Calculated properties

According to DFT (PBEsol), 2-atom Ru cluster on CH<sub>3</sub>-covered Si(111) with full coverage of one CH<sub>3</sub> on each top-layer Si atom (lowest form found, unreacted with the surface) (remark: the same calculation in r2SCAN+rVV10 missed its lab check; a much lower form may have been missed; rests on an intact structure that is metastable against reacting with the surface; the flat form isn't level) has an energy per metal atom referenced to the bulk phase of the metal of 5.35 eV and an energy released per atom on forming the adsorbed cluster from free gas-phase atoms (positive if exothermic) of 2.42 eV.